{"compound": "(001) Y4O3(O2)3 surface", "space_group": "C2/m, monoclinic", "method": "r2SCAN+rVV10", "IP [eV]": 6.18}